| formula | system | method | result |
|---|---|---|---|
| the reaction CH3CH2OH* + Cl* → CH3CH2O* + HCl* on Ru(0001) precovered with 5.9 Cl per nm² | 1.02 nm² cell | rev-vdW-DF2 | breaking O-H bond distance at the TS 1.89 angstrom; hydrogen-chlorine distance in the activated complex (bond being formed) 1.33 angstrom; abs(ν_imag) at the TS, rigid slab 250 cm⁻¹; net Bader charge of the adsorbate at the transition state -0.42 e; ΔE_ZPE‡ for the forward reaction -0.13 eV |
| adsorbed H₂O + adsorbed I → adsorbed HI + adsorbed OH on Al-terminated Ni₂Al₃(101̄1) | - | rev-vdW-DF2 | breaking O-H bond distance at the TS 2.84 angstrom; hydrogen-iodine distance in the activated complex (bond being formed) 1.64 angstrom; abs(ν_imag) at the TS, rigid slab 127 cm⁻¹; net Bader charge of the adsorbate at the transition state -0.97 e; ΔE_ZPE‡ for the forward reaction -0.13 eV |
| loss of one H atom from adsorbed HCOOH to the Ir(111) surface, leaving HCOO* and H*, at a PF₃ precoverage of 2.9 per nm² | slab cell with a surface area of 1.03 nm² | rev-vdW-DF2 | breaking O-H bond distance at the TS 1.53 angstrom; abs(ν_imag) at the TS, rigid slab 316 cm⁻¹; net Bader charge of the adsorbate at the transition state -0.31 e; ΔE_ZPE‡ for the forward reaction -0.16 eV |